Simulation summary

Task: estimate the r2SCAN+rVV10 result for the reaction AlCl3 → AlCl2* + Cl* (dissociative adsorption) on m-HfO2(-111) surface, adsorbate-free (slab area 1.31 nm² per cell) (remark: the saddle covers only a later part of the step).
Answer: ΔE_ZPE for the forward barrier from the adsorbed state 0.00 eV and ΔZPE‡ relative to the separated reactants 0.04 eV

Q: What does harmonic transition-state theory on optB88-vdW//rev-vdW-DF2 give for (CH3)2NNH2* dissociating into CH3N(CH2)NH2* and H* on Mo (110) precovered with 1.1 methylbenzene per square nanometre (cell cross-section 1.75 nm^2) (remark: the same calculation in rev-vdW-DF2 missed its lab check on clean surfaces' barriers; may be too fast, as any rise to the separated fragments isn't counted)?
A: The log10 of the rate constant of the forward reaction in s⁻¹ at 200 °C is 8.4, the log10 of the rate constant of the forward reaction in s⁻¹ at 300 °C is 9.1 and the log10 of the rate constant of the forward reaction in s⁻¹ at 400 °C is 9.7.

Task: estimate the r2SCAN+rVV10 result for Nb/Pd(100) (single adatom) (remark: this method missed its lab check on metal adatoms; the adatom is metastable, as it's lower once it enters or rearranges the surface; the slab's magnetism may be an artefact).
Answer: adsorption energy relative to the free atom (negative = bound) -7.089 eV

Task: estimate the r2SCAN+rVV10 result for the reaction Al-O-H* + SiCl4 → Al-O-SiCl3* + HCl (next cycle's ligand exchange; following O-H* + AlMe3 → O-AlMe2* + CH4 and then O-AlMe2* + H2O → O-AlMe(OH)* + CH4 and then O-AlMe(OH)* + H2O → O-Al(OH)2* + CH4; the grafted Al is bonded to one O and one OH of the surface) on α-cristobalite SiO2(101) with a single-silanol surface concentration of 4.9 × 10¹⁴ cm⁻² (slab area 1.63 nm² per cell) (remark: the starting surface has a lower form).
Answer: computed thin-slab band gap including surface states before the reaction 6.16 eV and computed HOMO–LUMO gap of the thin slab after reaction (including surface states, any gaseous by-product removed) 6.50 eV

Task: estimate the HSE result for oxygen vacancy with incorporated fluorine near the interface between amorphous HfO2 and the amorphous InGaZn4O7 beneath it (1.8 Å deep in a-HfO2, measured from interface 1) (remark: one site in one model; the defect moves or rebonds away from this site; a lower structure may be missing; not checked against measurements).
Answer: energy to release F to an interstitial site 4.1 Å into amorphous HfO2, Fermi level at the VBM of amorphous InGaZn4O7 0.04 eV and binding energy (positive if bound) relative to interstitial F 4.1 Å into the amorphous HfO2, Fermi level at mid-gap of amorphous InGaZn4O7 0.04 eV

Q: What does ωB97M-V/SMD//B3LYP-D4 give for the cleavage of the Sn–O bond by aqueous HF2⁻ in the Sn(OH)3-OSn(OH)3 cluster model of SnO2 (6 additional explicit water molecules, 1 M etchant, pathway in which the metal first binds the incoming group) (remark: this method missed its lab check; no saddle was found, so a constrained structure stands in for it; includes the metal's uptake of water; the metal may hold too few waters; forms with a further bridge, which can be much lower, were left out)?
A: The TS4 electronic energy relative to infinitely separated reactants (Sn-O bond scission) is -187.9 kJ mol⁻¹.

Q: What does r2SCAN+rVV10 give for one Re atom on a free-standing octahedral (1T) SnS2 monolayer missing one S atom from its upper face (where the adatom comes to rest after approaching the upper face) (remark: this method missed its lab check)?
A: The height above the mid-plane of the sheet is 1.76 Å.

Task: estimate the RPBE//rev-vdW-DF2 result for NH2(ads) on Ru(0001) at a preadsorbed 1,5-COD coverage of 1.3 nm⁻² (1.59 nm² cell, cod: 1,5-cyclooctadiene) (remark: the same calculation in rev-vdW-DF2 missed its lab check on clean surfaces; the clean surface's cell may differ in width).
Answer: E_ads − E_ads(clean surface), positive if weaker 0.15 eV